{"formula": "La2ZnGa", "sg": "P4/mmm", "xc": "r²SCAN", "mean atoms-in-molecules (AIM) basin volume for La [Å^3]": 25.3, "mean atoms-in-molecules (AIM) basin volume for Zn [Å^3]": 26.6, "mean atoms-in-molecules (AIM) basin volume for Ga [Å^3]": 29.7}
{"formula": "tetragonal Sc₂Ga₂Sn", "sg": "#127", "xc": "r²SCAN", "mean atoms-in-molecules (AIM) basin volume for Sc [Å^3]": 12.5, "mean atoms-in-molecules (AIM) basin volume for Ga [Å^3]": 22.9, "mean atoms-in-molecules (AIM) basin volume for Sn [Å^3]": 28.3}
{"formula": "cubic HfCoPdAl", "sg": "#216", "xc": "r²SCAN", "mean atoms-in-molecules (AIM) basin volume for Hf [Å^3]": 12.9, "mean atoms-in-molecules (AIM) basin volume for Co [Å^3]": 16.5, "mean atoms-in-molecules (AIM) basin volume for Pd [Å^3]": 22.0, "mean atoms-in-molecules (AIM) basin volume for Al [Å^3]": 9.4}
{"formula": "Mn2WSi", "sg": "P4/mmm", "xc": "r²SCAN", "mean atoms-in-molecules (AIM) basin volume for Mn [Å^3]": 10.8, "mean atoms-in-molecules (AIM) basin volume for W [Å^3]": 14.1, "mean atoms-in-molecules (AIM) basin volume for Si [Å^3]": 12.3}
{"formula": "MnTa2S5", "sg": "Cmcm", "xc": "r²SCAN+rVV10", "mean atoms-in-molecules (AIM) basin volume for Mn [Å^3]": 12.0, "mean atoms-in-molecules (AIM) basin volume for Ta [Å^3]": 12.1, "mean atoms-in-molecules (AIM) basin volume for S [Å^3]": 25.3}
{"formula": "cubic Ga₈BiAs₇", "sg": "#216", "xc": "r²SCAN", "mean atoms-in-molecules (AIM) basin volume for Ga [Å^3]": 17.4, "mean atoms-in-molecules (AIM) basin volume for Bi [Å^3]": 35.0, "mean atoms-in-molecules (AIM) basin volume for As [Å^3]": 29.5}
{"formula": "Pd6As", "sg": "P4/mmm", "xc": "r²SCAN", "mean atoms-in-molecules (AIM) basin volume for Pd [Å^3]": 16.0, "mean atoms-in-molecules (AIM) basin volume for As [Å^3]": 13.5}
{"formula": "orthorhombic Ca₃Mg₄Si₄", "sg": "#71", "xc": "r²SCAN", "mean atoms-in-molecules (AIM) basin volume for Ca [Å^3]": 14.9, "mean atoms-in-molecules (AIM) basin volume for Mg [Å^3]": 7.2, "mean atoms-in-molecules (AIM) basin volume for Si [Å^3]": 41.8}
{"formula": "rhombohedral Ca₃Pt₆SiB₂", "sg": "#166", "xc": "r²SCAN", "mean atoms-in-molecules (AIM) basin volume for Ca [Å^3]": 12.6, "mean atoms-in-molecules (AIM) basin volume for Pt [Å^3]": 20.9, "mean atoms-in-molecules (AIM) basin volume for Si [Å^3]": 16.2, "mean atoms-in-molecules (AIM) basin volume for B [Å^3]": 6.5}
{"formula": "Ba3ZnTiWO9", "sg": "P63mc", "xc": "r²SCAN", "mean atoms-in-molecules (AIM) basin volume for Ba [Å^3]": 22.1, "mean atoms-in-molecules (AIM) basin volume for Zn [Å^3]": 8.7, "mean atoms-in-molecules (AIM) basin volume for Ti [Å^3]": 6.9, "mean atoms-in-molecules (AIM) basin volume for W [Å^3]": 8.4, "mean atoms-in-molecules (AIM) basin volume for O [Å^3]": 13.0}
{"formula": "HfNb5", "sg": "Cmmm", "xc": "r²SCAN", "mean atoms-in-molecules (AIM) basin volume for Hf [Å^3]": 17.0, "mean atoms-in-molecules (AIM) basin volume for Nb [Å^3]": 19.0}
{"formula": "tetragonal Sc₄Co₃Cu", "sg": "#123", "xc": "r²SCAN", "mean atoms-in-molecules (AIM) basin volume for Sc [Å^3]": 11.0, "mean atoms-in-molecules (AIM) basin volume for Co [Å^3]": 20.7, "mean atoms-in-molecules (AIM) basin volume for Cu [Å^3]": 21.3}
{"formula": "monoclinic NiPd₂Ga₈", "sg": "#12", "xc": "r²SCAN", "mean atoms-in-molecules (AIM) basin volume for Ni [Å^3]": 13.9, "mean atoms-in-molecules (AIM) basin volume for Pd [Å^3]": 18.9, "mean atoms-in-molecules (AIM) basin volume for Ga [Å^3]": 15.4}
{"formula": "trigonal SrCoIrO₆", "sg": "#149", "xc": "r²SCAN+U", "mean atoms-in-molecules (AIM) basin volume for Sr [Å^3]": 17.5, "mean atoms-in-molecules (AIM) basin volume for Co [Å^3]": 7.0, "mean atoms-in-molecules (AIM) basin volume for Ir [Å^3]": 10.4, "mean atoms-in-molecules (AIM) basin volume for O [Å^3]": 13.8}
{"formula": "monoclinic MnSn₅Cl₁₂", "sg": "#12", "xc": "r²SCAN+U+rVV10", "mean atoms-in-molecules (AIM) basin volume for Mn [Å^3]": 11.7, "mean atoms-in-molecules (AIM) basin volume for Sn [Å^3]": 22.6, "mean atoms-in-molecules (AIM) basin volume for Cl [Å^3]": 31.5}
{"formula": "triclinic Cu₂Fe₃Ti(PO₄)₆", "sg": "#1", "xc": "r²SCAN+U", "mean atoms-in-molecules (AIM) basin volume for Cu [Å^3]": 10.5, "mean atoms-in-molecules (AIM) basin volume for Fe [Å^3]": 7.4, "mean atoms-in-molecules (AIM) basin volume for Ti [Å^3]": 6.8, "mean atoms-in-molecules (AIM) basin volume for P [Å^3]": 2.8, "mean atoms-in-molecules (AIM) basin volume for O [Å^3]": 15.0}
{"formula": "Sr2IrTaO6", "sg": "Fm-3m", "xc": "r²SCAN", "mean atoms-in-molecules (AIM) basin volume for Sr [Å^3]": 16.1, "mean atoms-in-molecules (AIM) basin volume for Ir [Å^3]": 12.5, "mean atoms-in-molecules (AIM) basin volume for Ta [Å^3]": 8.7, "mean atoms-in-molecules (AIM) basin volume for O [Å^3]": 12.3}
{"formula": "cubic SrScIr₄", "sg": "#216", "xc": "r²SCAN", "mean atoms-in-molecules (AIM) basin volume for Sr [Å^3]": 15.0, "mean atoms-in-molecules (AIM) basin volume for Sc [Å^3]": 11.3, "mean atoms-in-molecules (AIM) basin volume for Ir [Å^3]": 20.1}
{"formula": "triclinic C₁₂H₁₁I₂N₂ORh", "sg": "#2", "xc": "r²SCAN+rVV10", "mean atoms-in-molecules (AIM) basin volume for N [Å^3]": 11.6, "mean atoms-in-molecules (AIM) basin volume for H [Å^3]": 6.4, "mean atoms-in-molecules (AIM) basin volume for Rh [Å^3]": 14.0, "mean atoms-in-molecules (AIM) basin volume for C [Å^3]": 10.5, "mean atoms-in-molecules (AIM) basin volume for O [Å^3]": 19.3, "mean atoms-in-molecules (AIM) basin volume for I [Å^3]": 49.6}
{"formula": "orthorhombic Mg₈CuAu₂", "sg": "#71", "xc": "r²SCAN", "mean atoms-in-molecules (AIM) basin volume for Mg [Å^3]": 7.8, "mean atoms-in-molecules (AIM) basin volume for Cu [Å^3]": 46.4, "mean atoms-in-molecules (AIM) basin volume for Au [Å^3]": 50.9}
{"formula": "triclinic C₁₂H₁₂CuN₂O₈", "sg": "#2", "xc": "r²SCAN+rVV10", "mean atoms-in-molecules (AIM) basin volume for N [Å^3]": 12.4, "mean atoms-in-molecules (AIM) basin volume for H [Å^3]": 4.0, "mean atoms-in-molecules (AIM) basin volume for Cu [Å^3]": 9.5, "mean atoms-in-molecules (AIM) basin volume for C [Å^3]": 8.7, "mean atoms-in-molecules (AIM) basin volume for O [Å^3]": 16.4}
{"formula": "trigonal CaAl₂Sn₂", "sg": "#164", "xc": "r²SCAN", "mean atoms-in-molecules (AIM) basin volume for Ca [Å^3]": 15.4, "mean atoms-in-molecules (AIM) basin volume for Al [Å^3]": 13.6, "mean atoms-in-molecules (AIM) basin volume for Sn [Å^3]": 44.4}
{"formula": "Cu2TiGa", "sg": "F-43m", "xc": "r²SCAN", "mean atoms-in-molecules (AIM) basin volume for Cu [Å^3]": 13.7, "mean atoms-in-molecules (AIM) basin volume for Ti [Å^3]": 10.3, "mean atoms-in-molecules (AIM) basin volume for Ga [Å^3]": 15.8}
{"formula": "tetragonal FrAuSe₂", "sg": "#127", "xc": "r²SCAN+rVV10", "mean atoms-in-molecules (AIM) basin volume for Fr [Å^3]": 38.7, "mean atoms-in-molecules (AIM) basin volume for Au [Å^3]": 26.4, "mean atoms-in-molecules (AIM) basin volume for Se [Å^3]": 33.2}
{"formula": "hexagonal RbAlSiO₄", "sg": "#173", "xc": "r²SCAN", "mean atoms-in-molecules (AIM) basin volume for Rb [Å^3]": 25.1, "mean atoms-in-molecules (AIM) basin volume for Al [Å^3]": 3.5, "mean atoms-in-molecules (AIM) basin volume for Si [Å^3]": 2.7, "mean atoms-in-molecules (AIM) basin volume for O [Å^3]": 18.1}
{"formula": "triclinic Tl₂U₃O₈(IO₃)₄", "sg": "#2", "xc": "r²SCAN", "mean atoms-in-molecules (AIM) basin volume for Tl [Å^3]": 30.0, "mean atoms-in-molecules (AIM) basin volume for U [Å^3]": 14.5, "mean atoms-in-molecules (AIM) basin volume for I [Å^3]": 17.4, "mean atoms-in-molecules (AIM) basin volume for O [Å^3]": 15.8}
{"formula": "orthorhombic Ti₅VRu₆", "sg": "#71", "xc": "r²SCAN", "mean atoms-in-molecules (AIM) basin volume for Ti [Å^3]": 9.0, "mean atoms-in-molecules (AIM) basin volume for V [Å^3]": 9.8, "mean atoms-in-molecules (AIM) basin volume for Ru [Å^3]": 19.3}
{"formula": "hexagonal hafnium mononitride", "sg": "#194", "xc": "r²SCAN", "mean atoms-in-molecules (AIM) basin volume for Hf [Å^3]": 11.7, "mean atoms-in-molecules (AIM) basin volume for N [Å^3]": 11.5}
{"formula": "tetragonal Sr₂CoHfO₆", "sg": "#123", "xc": "r²SCAN+U", "mean atoms-in-molecules (AIM) basin volume for Sr [Å^3]": 16.2, "mean atoms-in-molecules (AIM) basin volume for Co [Å^3]": 7.1, "mean atoms-in-molecules (AIM) basin volume for Hf [Å^3]": 9.4, "mean atoms-in-molecules (AIM) basin volume for O [Å^3]": 13.0}
{"formula": "monoclinic KNaMoS₄", "sg": "#11", "xc": "r²SCAN+rVV10", "mean atoms-in-molecules (AIM) basin volume for K [Å^3]": 21.2, "mean atoms-in-molecules (AIM) basin volume for Na [Å^3]": 9.7, "mean atoms-in-molecules (AIM) basin volume for Mo [Å^3]": 14.2, "mean atoms-in-molecules (AIM) basin volume for S [Å^3]": 34.3}
{"formula": "monoclinic Nb₃Te₄", "sg": "#12", "xc": "r²SCAN", "mean atoms-in-molecules (AIM) basin volume for Nb [Å^3]": 16.6, "mean atoms-in-molecules (AIM) basin volume for Te [Å^3]": 31.1}
{"formula": "monoclinic Tb₂OS₂", "sg": "#14", "xc": "r²SCAN", "mean atoms-in-molecules (AIM) basin volume for Tb [Å^3]": 15.3, "mean atoms-in-molecules (AIM) basin volume for O [Å^3]": 12.8, "mean atoms-in-molecules (AIM) basin volume for S [Å^3]": 27.1}